1. SnLa₃C₂ in I4/mmm: SOGGA11 formation enthalpy -0.3 eV atom⁻¹
2. Sr₂SH₂ in I4/mmm: HSE06 hybrid DFT formation enthalpy -1.2 eV atom⁻¹
3. MnCrB4 in P6/mmm: r2SCAN meta-GGA (remark: doubtful) formation enthalpy -0.3 eV atom⁻¹
4. ordered ZrSb₀.₅P₀.₅ in P6₃/mmc: PET-OMat-S (machine-learned potential) formation enthalpy -1.1 eV atom⁻¹
5. MnKAgTe₂ in I4̄m2: DFT (PBEsol) formation enthalpy -0.4 eV atom⁻¹
6. Ru4Cu3Ag2 in Imm2: mBEEF (remark: doubtful: it includes the strain energy of another functional's geometry) formation enthalpy 0.4 eV atom⁻¹
7. MgGaCuPt in F4̄3m: mBEEF formation enthalpy -0.6 eV atom⁻¹
8. Ta₃NaRb₂Se₉ in P3̄m1: SevenNet-0 (machine-learned potential) formation enthalpy -0.7 eV atom⁻¹
9. BiIn2FeO6 in R3: r²SCAN+rVV10 (remark: not the ground state) formation enthalpy -1.6 eV atom⁻¹
10. Al₆Cu₃Ag in P3m1: DFT (PBEsol) formation enthalpy -0.1 eV atom⁻¹
11. ZnN₆ in P2₁/c: r²SCAN+D3(BJ) (remark: doubtful: it includes the strain energy of another functional's geometry) formation enthalpy 0.3 eV atom⁻¹; vs experiment: ZnN6 (phase not stated): formation enthalpy 52 kcal/mol (298.15 K)
12. Y2Zr6SO in Fm-3m: DFT (PBEsol) formation enthalpy -0.9 eV atom⁻¹
13. CuAg₈Sb₃ in P3m1: HSE06 hybrid DFT formation enthalpy 0.2 eV atom⁻¹
14. Pd₂Pt₅Nb in I4/mmm: WC (remark: doubtful: it includes the strain energy of another functional's geometry) formation enthalpy -0.4 eV atom⁻¹
15. Co2Cu4Al in C2/m: GAM (remark: doubtful: it includes the strain energy of another functional's geometry) formation enthalpy 0.1 eV atom⁻¹
16. Cu₃Ni₂Zr in P6/mmm: DFT (PBEsol) formation enthalpy -0.2 eV atom⁻¹